r2SCAN+U run on Cu3NiO6 [P-3m1] finished: computed band gap = 0.00 eV
HSE06 run on keutschite (AgAsCu₂S₄) finished: computed band gap = 1.20 eV
r2SCAN+D4 run on La2PtBiSb [P-6m2] finished: density = 8.72 g/cm³, energy above competing phases = 151 meV/atom, states at Fermi level = 0.02 per eV per atom
an optimally tuned hybrid (PBE-based) run on InNaSe₂ [R-3m, No. 166] finished: tuned share of exact exchange at short range = 27.3 %, spread of the Wannier function that it's tuned on = 2.79 Å²
r2SCAN+rVV10 run on BiO₆Ti₂ [C2/c, No. 15] finished: volume = 12.3 Å³ per atom
r2SCAN run on Fe₂Rh [P-3m1, No. 164] finished: net moment = 2.34 μB per atom
r2SCAN+rVV10 run on wurtzite GaAs [P63mc] finished: net moment = 0.00 μB per atom
r2SCANh run on pyrochlore NaO₃Ta finished: computed least direct gap = 4.40 eV, computed band gap with spin-orbit coupling = 4.03 eV, density = 5.98 g/cm³, energy above competing phases = 106 meV/atom [observed: NaO3Ta (Pnma): density 7.127 g/cm³ (single crystal); NaO3Ta (perovskite, Pnma): band gap 4.0 eV (powder, solid-state synthesis at 850 °C)]
r2SCAN+rVV10 run on PtS₂Zn [P-4m2, No. 115] finished: net moment = 0.00 μB per atom
r2SCAN+rVV10 run on CaK₂Te₅Y₂ [R3m, No. 160] finished: density = 4.47 g/cm³, energy above competing phases = 41 meV/atom, cohesive energy = 4.20 eV/atom
r2SCAN+U run on Fe₄O₁₂Pt₃ [P6₃/mmc, No. 194] finished: volume = 11.4 Å³ per atom
r2SCAN+rVV10 run on Cd₄Hg₃I₂Te₆ [Cm, No. 8] finished: volume = 35.8 Å³ per atom
PBEsol run on HfMn₄Mo [F-43m, No. 216] finished: bulk modulus = 261 GPa
r2SCAN+rVV10 run on BiCuSe₂ [P3m1, No. 156] finished: energy of formation = -0.30 eV per atom [observed: BiCuSe2 (phase not stated): formation enthalpy -0.2744 eV/atom (298 K, EMF)]
r2SCAN+rVV10 run on S₆Sn [P-1, No. 2] finished: density = 2.84 g/cm³, energy above competing phases = 23 meV/atom, cohesive energy = 3.33 eV/atom
r2SCAN run on La3O4 [C2/m] finished: energy of formation = -3.49 eV per atom
r2SCAN run on MgMn₇ [Im-3m, No. 229] finished: lead of parallel spins over the best other order = -220 meV per magnetic atom
r2SCAN run on V3Ni2Ge [Fd-3m] finished: shear modulus = 101 GPa, Young's modulus = 256 GPa
r2SCAN+rVV10 run on S₅V₂Zr [P-1, No. 2] (remark: the magnetic order is undecided) finished: largest atomic moment = 1.85 μB, lead of parallel spins over the best other order = 0.0 meV per magnetic atom
r2SCAN+U run on Mo₂O₃ [Ia-3, No. 206] finished: net moment = 0.00 μB per atom
r2SCAN run on Cs2KCr3H12 [Pmna] finished: volume = 13.8 Å³ per atom
r2SCAN run on CoGeSc [P-62m, No. 189] finished: computed band gap = 0.00 eV
diffusion Monte Carlo on cohesion (with LDA's fixed nodes) run on BeO [P4₂/mnm, No. 136] finished: cohesive energy by diffusion Monte Carlo = 6.06 eV per atom [observed: BeO (P63mc): cohesive energy 6.12 eV per atom (heats of formation)]
r2SCAN run on Mo₁₁N₁₆Ni₄ [P3m1, No. 156] finished: density = 8.20 g/cm³, cohesive energy = 5.50 eV/atom, states at Fermi level = 0.21 per eV per atom